DFT results

Task: estimate the BEEF-vdW result for a neutral Cu antisite on the Ti site (next to 8 Al and 4 Ti) in Ti5Cu2Al3 [P-1] (30-atom simulation cell).
Answer: density of states within about 0.4 eV of the Fermi level 0.922 states/eV per atom

Task: estimate the r2SCAN result for the (10-10) face of Sc4Pd2AuGa [R-3m] (slab thickness = 4.0 Å).
Answer: work function 3.28 eV

Task: estimate the r2SCAN result for Cs2AgCl7 [I4/mmm] (remark: doubtful).
Answer: hole mass (harmonic mean over directions) 1.109 m_e

Task: estimate the rev-vdW-DF2 result for Hf-site La (next to 3 S and 3 Se) in Hf4S4SeTe3 [P3m1] (1-in-12 replacement).
Answer: density of states within about 0.4 eV of the Fermi level 0.259 states/eV per atom

Task: estimate the optB88-vdW result for a (010) thin film of Ca2PtP (thickness ≈ 9 Å, indices referred to the ordered cell, Ba substituted for the outermost Ca).
Answer: theoretical band gap 0.00 eV

Task: estimate the HSE06 result for the (110) face of Mg2SeTe [I-42d] (slab thickness = 17.5 Å).
Answer: theoretical band gap 3.34 eV

Q: What does HSE12s give for the (100) face of BaGa2Ge2 [I4/mmm] (slab thickness = 8.9 Å)?
A: The density of states within about 0.2 eV of the Fermi level is 0.318 states/eV per atom.

Q: What does BEEF-vdW give for V substituting for P in CuPN2 [I-42d] (1 in 10) (remark: doubtful: it includes the strain energy of another functional's geometry)?
A: The substitution energy is -1.19 eV.

Q: What does PBEsol+DMFT give for the (111) surface of Fe3Sn [Pm-3m] (4.3 Å film)?
A: The largest lasting moment of a d shell in the paramagnet is 2.119 μB and the largest instantaneous moment of a d shell is 2.523 μB.

Task: estimate the r2SCAN result for MgBeHg4S6 [Cm].
Answer: mean distance from Mg to its 4 nearest neighbours 2.426 Å and mean distance from Be to its 4 nearest neighbours 2.138 Å

Task: estimate the PBEsol result for Ti3Pt2Zn [Pmma].
Answer: lattice constant a 13.47 Å, lattice constant b 2.802 Å and lattice constant c 4.737 Å

Task: estimate the PBEsol result for the (110) face of Sr3CaS4 [P4/mmm] (slab thickness = 11.8 Å).
Answer: ionization potential 4.60 eV

Task: estimate the HSE06 result for a neutral Te-on-Zn antisite (site 3 of 3) in CdZn3S2Te2 [Pm] (32-atom cell, from the pure elements).
Answer: formation energy 3.36 eV

Q: What does BEEF-vdW give for Pt12NbAl17 [P-31m]?
A: The density of states within about 0.4 eV of the Fermi level is 0.283 states/eV per atom.

Q: What does LDA (VWN) give for ZrGe3S2Se6 [P1]?
A: The theoretical band gap is 0.00 eV.

Task: estimate the PBEsol result for the (101) face of Lu2MoO6 [I-42m] (slab thickness = 3.9 Å).
Answer: electron affinity 3.27 eV

Q: What does r2SCAN give for the (100) face of Sr2In3 [Fdd2] (slab thickness = 11.3 Å)?
A: The work function is 3.06 eV.

Q: What does r2SCAN give for the (10-10) face of ZrIrAs [P-62m] (slab thickness = 11.4 Å)?
A: The density of states within about 0.2 eV of the Fermi level is 0.385 states/eV per atom.

Q: What does HSE06 give for the (11-20) surface of In5N3As2 [R-3m] (5.2 Å film) (remark: doubtful: this k-mesh is coarse for a metal)?
A: The ionization potential is 4.04 eV.

Task: estimate the r²SCAN+rVV10 result for a neutral Cl interstitial in Na2CdSnCl6 [R3] (40-atom cell, from the pure elements).
Answer: formation energy 0.47 eV

Task: estimate the vdW-DF2 result for the (100) face of BaZn2Al5 [Immm] (slab thickness = 10.6 Å) (remark: doubtful: it includes the strain energy of another functional's geometry).
Answer: surface energy 0.36 J/m²

Task: estimate the PBEsol result for Li6AsSb [P-6m2].
Answer: formation energy -0.65 eV per atom

Task: estimate the PBEsol result for the (010) face of HfTiNiSi3 [Amm2] (slab thickness = 3.7 Å).
Answer: surface energy 1.82 J/m²

Q: What does SOGGA give for Cd substituting for In in Mn3Pd4In [I4/mmm] (1 in 4) (remark: doubtful: it includes the strain energy of another functional's geometry)?
A: The substitution energy is 0.47 eV.